Calculated properties

* tetragonal Ti2Nb2C3 [I4/mmm, tetragonal], lattice fixed to that of Ti2W2C3: r²SCAN ρ(300 K) 27.6 μΩ-cm